Computed values

binary-encounter-Bethe (BEB) theory on G0W0 levels//ωB97X-D3(BJ) gives gaseous c-Si5H10 (name: cyclopentasilane) (remark: this method missed its lab check) a peak total electron-impact ionization cross section of 22.5 Å².

r²SCAN predicts that a Ga atom (with a share of the trapped electrons; neighbours O at 1.88, 1.88 and 1.93 Å; nearest metal Ga at 2.47 Å; 1.5 Å from the defect) at an O vacancy with one H 2.8 Å away (charge -1; as H on metal; the missing O was bonded to 3 Ga; the metals nearest to the vacant site are Ga at 1.5 Å, Ga at 1.7 Å, Ga at 2.2 Å, Ga at 3.2 Å and Ga at 3.3 Å) in amorphous In-Ga oxide (In:Ga = 1:5) (remark: not checked against measurements; a learned potential made the glass; metals trap two of the electrons, and in HSE06 such forms are almost never as stable as charge +1; without the cell's charged background, about 0.2 eV higher per unit of positive charge; with the core hole its sign may differ) has an initial-state Ga 1s binding-energy shift (relative to its element's mean in the defect-free film) of -0.07 eV and an initial-state Ga 1s binding-energy shift (relative to the same atom without the defect) of 0.08 eV.

DD-PBE0 on r²SCAN geometries predicts that atomic Ca incorporated interstitially in silicon-rich a-SiN:H ([H] = 13 at.%) (lowest-energy site per supercell, averaged over supercells) (remark: not checked against measurements; the glass is a bond-switching model; a charge between them is left out, as it didn't stay on the guest) has a transition level above valence band (+2/0) of 1.94 eV.

HSE predicts that Ni(Ti) in rutile titanium(IV) oxide (charge -1, spin 1/2, about C2h symmetry, nucleus: Ni with 6 O at 1.91 to 2.05 Å, part of the defect and with the most spin) (remark: not checked against measurements) has a quadrupole coupling eQVzz/h of ⁶¹Ni of -38.1 MHz and a field-gradient asymmetry η of 0.18.

HSE06 on r²SCAN geometries predicts that diamond (Fd-3m) with B on 0.781% of the C sites (1.4×10²¹ cm⁻³) (periodic array of neutral dopants, at the undoped r2SCAN lattice, no spin-orbit coupling) (remark: this method missed its lab check) has an optical effective mass (undoped host with as many holes in rigid bands) of 0.496 m_e and a unscreened plasma energy (undoped host with as many holes in rigid bands) of 1.96 eV.

transition-state theory on RPBE//r²SCAN+rVV10 predicts that the reaction NH3(g) + C2H5* → NH2* + C2H6(g) (exchange with a surface group; the molecule's H atom bonds to the surface group's C atom, and the rest of the molecule stays on the surface) at a surface Ga atom on otherwise uncovered (11-20) surface of GaN (neighbouring N site occupied by H, cell area 1.14 nm²) (remark: not checked against measurements; the barrier may be largely the molecule's release from another site) has a log10 of the rate of crossing the barrier in s⁻¹ (from the gas at 1 Torr, per free site, 700 °C) of -1.3, a log10 of the rate of crossing the barrier in s⁻¹ (from the gas at 1 Torr, per free site, 900 °C) of -0.6, a log10 of the rate of crossing the barrier in s⁻¹ (from the gas at 1 Torr, per free site, 1100 °C) of -0.1 and a log10 of the rate constant of crossing the barrier in s⁻¹ (from the adsorbed state, 700 °C) of 3.9.

ωB97X-D3(BJ) predicts that gaseous GaI3 has a dipole moment of 0.01 D.

rev-vdW-DF2 predicts that solid Ru(C7H9O2)3 (C7H9O2 has SMILES CC(=O)C1=C([O-])CCC1) (hypothetical molecular crystal, P21/c, primitive cell containing 4 f.u., structure prototype: the Al analog) has a density of 1.664 g/cm³ and a lattice constant along the unique axis of 15.565 Å.